surface reaction HCHO* → HCO* + H* on the (110) face of molybdenum with 1.1 preadsorbed C6H5CH3 per nm², in-plane cell area 1.75 nm² by harmonic transition-state theory on r2SCAN+rVV10//rev-vdW-DF2 (remark: the same calculation in rev-vdW-DF2 missed its lab check on clean surfaces' barriers; any barrier to entering the layer is left out) -> log10(reaction probability per collision from the gas) at 300 °C, site blocking by the layer ignored 0.0
splitting of surface-bound SiH2I2 into surface-bound SiH2I and I on the Co/Si-terminated (100) face of CoSi already carrying 20.5 adsorbed cobalt atoms per square nanometer, in-plane cell area 1.17 nm² by harmonic transition-state theory on RPBE//rev-vdW-DF2 (remark: further bonds break past the saddle) -> log10 of the fraction of gas-phase collisions with the surface that lead to reaction at 300 °C -4.7
H2O* → OH* + H* on Cp-precovered Ru(0001) (1.9 Cp/nm²), in-plane cell area 1.59 nm² by harmonic transition-state theory on optB88-vdW//rev-vdW-DF2 (remark: the same calculation in rev-vdW-DF2 missed its lab check on clean surfaces' barriers; any barrier to entering the layer is left out) -> log10(reaction probability per collision from the gas) at 300 °C, site blocking by the layer ignored -3.2
reaction Rh(MeCp)(chd)* → Rh(cyclo[C(CH2)CHCHCHCH])(chd)* + H* on Rh(211) precovered with 11.2 H per nm², 1.78 nm² cell, chd: 1,3-cyclohexadiene by harmonic transition-state theory on optB88-vdW//rev-vdW-DF2 (remark: the same calculation in rev-vdW-DF2 missed its lab check on clean surfaces' barriers; the saddle has no imaginary mode on a rigid slab; may be too fast, as any rise to the separated fragments isn't counted) -> log10(reaction probability per collision from the gas) at 300 °C, site blocking by the layer ignored 0.0
Ir(acac)3* -> Ir(acac)2* + acac* on Ir(211), acac precoverage 1.1 per nm², 1.82 nm² cell, acac: acetylacetonate by harmonic transition-state theory on RPBE//rev-vdW-DF2 (remark: any barrier to entering the layer is left out; DFT didn't follow the whole path; may be too fast, as any rise to the separated fragments isn't counted) -> log10(reaction probability per collision from the gas) at 300 °C, site blocking by the layer ignored -28.8
the reaction SiHCl3* → SiHCl2* + Cl* on Ni/Si-terminated NiSi(111) precovered with 1.9 dmap per nm², 1.54 nm² cell, dmap: 1-dimethylamino-2-propoxide by harmonic transition-state theory on optB88-vdW//rev-vdW-DF2 (remark: the same calculation in rev-vdW-DF2 missed its lab check on clean surfaces' barriers; the layer has a lower arrangement that the search missed; any barrier to entering the layer is left out; the saddle is mainly another motion than the bond's breaking) -> log10(reaction probability per collision from the gas) at 300 °C, site blocking by the layer ignored -3.3
reaction Al(CH3CH(CH2)CH3)3* → Al(CH3CH(CH2)CH3)2* + CH3CH(CH2)CH3* on Al-terminated θ-CuAl2(001) precovered with 1.6 Me-amd per nm², 1.83 nm² cell, Me-amd: N,N'-dimethylacetamidinate by harmonic transition-state theory on RPBE//rev-vdW-DF2 (remark: may be too fast, as any rise to the separated fragments isn't counted) -> log10(reaction probability per collision from the gas) at 300 °C, site blocking by the layer ignored -19.0
loss of SiH3 from adsorbed Si3H8, giving SiH3SiH2* and SiH3*, on Si-terminated NbSi2(10-12) already carrying 3.9 N(CH3)2 per nm², in-plane cell area 1.53 nm² by harmonic transition-state theory on rev-vdW-DF2 (remark: this method missed its lab check on clean surfaces' barriers; the surface itself rearranges; the layer rearranges into a higher form than its reference, and a lower one may exist; any barrier to entering the layer is left out; only an estimate, as no saddle converged) -> log10(reaction probability per collision from the gas) at 300 °C, site blocking by the layer ignored -9.5
dissociation of adsorbed SiH4 into SiH3* and H* on the Ru/Si-terminated (110) surface of CsCl-type RuSi at a Cl precoverage of 8.2 nm⁻², in-plane cell area 0.97 nm² by harmonic transition-state theory on rev-vdW-DF2 (remark: this method missed its lab check on clean surfaces' barriers; the layer has a lower arrangement that the search missed; the surface itself rearranges; the layer rearranges into a higher form than its reference, and a lower one may exist; the search may have missed a lower arrangement of the layer; any barrier to entering the layer is left out) -> log10(reaction probability per collision from the gas) at 300 °C, site blocking by the layer ignored -0.8